{"formula": "ruthenium aluminum silicide (Ru5Al4Si)", "sg": "No. 123", "xc": "r²SCAN", "optical dielectric constant (real part, 633 nm)": -1.0, "imaginary part of the dielectric function at 633 nm": 3.5}
{"formula": "Ac3GeSe2", "sg": "No. 71", "xc": "r2SCAN+rVV10", "optical dielectric constant (real part, 633 nm)": 4.2, "imaginary part of the dielectric function at 633 nm": 5.6}
{"formula": "niobium rhodium germanide (NbRhGe)", "sg": "No. 62", "xc": "r²SCAN", "optical dielectric constant (real part, 633 nm)": 4.9, "imaginary part of the dielectric function at 633 nm": 29}
{"formula": "Ta14WSn", "sg": "Cmmm", "xc": "r²SCAN", "optical dielectric constant (real part, 633 nm)": -3.0, "imaginary part of the dielectric function at 633 nm": 17}
{"formula": "CaLaNi6Pt2B2", "sg": "No. 191", "xc": "r²SCAN", "optical dielectric constant (real part, 633 nm)": 2.1, "imaginary part of the dielectric function at 633 nm": 20}
{"formula": "platinum gallium arsenide (Pt8Ga2As)", "sg": "No. 123", "xc": "r²SCAN", "optical dielectric constant (real part, 633 nm)": -1.4, "imaginary part of the dielectric function at 633 nm": 46}
{"formula": "intermetallic Ca3Pd4Sn4", "sg": "No. 217", "xc": "r²SCAN", "optical dielectric constant (real part, 633 nm)": -4.4, "imaginary part of the dielectric function at 633 nm": 15}
{"formula": "MgPd2CuGa2", "sg": "P-3m1", "xc": "r²SCAN", "optical dielectric constant (real part, 633 nm)": -5.7, "imaginary part of the dielectric function at 633 nm": 7.4}
{"formula": "intermetallic MgAu2Zn", "sg": "No. 119", "xc": "r²SCAN", "optical dielectric constant (real part, 633 nm)": -19, "imaginary part of the dielectric function at 633 nm": 19}
{"formula": "barium lanthanum nitride (BaLaN4)", "sg": "No. 5", "xc": "r²SCAN", "optical dielectric constant (real part, 633 nm)": -2.3, "imaginary part of the dielectric function at 633 nm": 1.1}
{"formula": "intermetallic MgNi2In", "sg": "No. 194", "xc": "r²SCAN", "optical dielectric constant (real part, 633 nm)": -4.7, "imaginary part of the dielectric function at 633 nm": 12}
{"formula": "gold rhodium telluride (AuRhTe4)", "sg": "No. 10", "xc": "r2SCAN+rVV10", "optical dielectric constant (real part, 633 nm)": 8.6, "imaginary part of the dielectric function at 633 nm": 26}
{"formula": "intermetallic Cu3Au8Al2", "sg": "No. 12", "xc": "r²SCAN", "optical dielectric constant (real part, 633 nm)": -11, "imaginary part of the dielectric function at 633 nm": 14}
{"formula": "intermetallic LaSc2Zr", "sg": "No. 123", "xc": "r²SCAN", "optical dielectric constant (real part, 633 nm)": -8.2, "imaginary part of the dielectric function at 633 nm": 23}
{"formula": "Ag4Au3Ga", "sg": "Immm", "xc": "r²SCAN", "optical dielectric constant (real part, 633 nm)": -19, "imaginary part of the dielectric function at 633 nm": 5.8}
{"formula": "Ge2Te2S", "sg": "Cmc21", "xc": "r2SCAN+rVV10", "optical dielectric constant (real part, 633 nm)": 7.7, "imaginary part of the dielectric function at 633 nm": 15}
{"formula": "intermetallic Cu2Au", "sg": "No. 139", "xc": "r²SCAN", "optical dielectric constant (real part, 633 nm)": -12, "imaginary part of the dielectric function at 633 nm": 7.8}
{"formula": "Y4Bi2SbSe", "sg": "No. 10", "xc": "r2SCAN+rVV10", "optical dielectric constant (real part, 633 nm)": 9.6, "imaginary part of the dielectric function at 633 nm": 9.8}
{"formula": "La4BiAs2P", "sg": "No. 10", "xc": "r2SCAN+rVV10", "optical dielectric constant (real part, 633 nm)": 7.6, "imaginary part of the dielectric function at 633 nm": 8.4}
{"formula": "intermetallic SrPd2GaSn", "sg": "No. 129", "xc": "r²SCAN", "optical dielectric constant (real part, 633 nm)": -11, "imaginary part of the dielectric function at 633 nm": 11}
{"formula": "LiMgPdSn-type MnFeCoGa", "xc": "r²SCAN", "optical dielectric constant (real part, 633 nm)": 6.6, "imaginary part of the dielectric function at 633 nm": 25}
{"formula": "intermetallic Y3CuGa2Al3", "sg": "No. 189", "xc": "r²SCAN", "optical dielectric constant (real part, 633 nm)": 2.3, "imaginary part of the dielectric function at 633 nm": 22}
{"formula": "intermetallic InSn4Bi", "sg": "No. 12", "xc": "r²SCAN", "optical dielectric constant (real part, 633 nm)": -30, "imaginary part of the dielectric function at 633 nm": 31}
{"formula": "strontium magnesium iridium arsenide (Sr2MgIr3As4)", "sg": "No. 115", "xc": "r²SCAN", "optical dielectric constant (real part, 633 nm)": -2.7, "imaginary part of the dielectric function at 633 nm": 8.0}